Calculations on NiIrAu in P4/nmm with r²SCAN yield a Bader partial charge averaged over Ni sites of 0.33 e, a Bader partial charge averaged over Ir sites of -0.15 e and a Bader partial charge averaged over Au sites of -0.18 e.